Compound  System  Functional  Remark  Log10 of the net rate per site in s⁻¹, ignoring competing reactions (150 °C)  Log10 of the net rate per site in s⁻¹, ignoring competing reactions (250 °C)  Log10 of the net rate per site in s⁻¹, ignoring competing reactions (350 °C)
amorphous HfO2 surface with an OH density of 6.7 nm⁻²  reaction Hf(NMe2)4 → HfC8H24N4(H)* (in which the surface's O-H bond parts, with what it took from the surface in brackets; Hf(NMe2)4 = tetrakis(dimethylamido)hafnium) at a full inhibitor layer of 1,2-ethanedithiol (bound by ethanedithiol + OH* → C2H5S2* + H2O; 3.3 per nm²), less one molecule per cell,, supercell area 1.19 nm², p_gas = 10 Pa  transition-state theory on HSE06-D3(BJ)//r2SCAN+rVV10  not checked against measurements; from a constrained structure, not a true saddle; one patch of a glass that a learned potential made; the product can fall back, so it assumes a further step that takes 1 s; with estimated vibrations  -0.8  -4.7  -7.3